compound & symmetry & case & functional & band gap of the HSE06 run from which G0W0 starts [eV] \\
\hline
La2FeVO6 & C2/m & start: HSE06 & DFT (HSE06) & 1.17 \\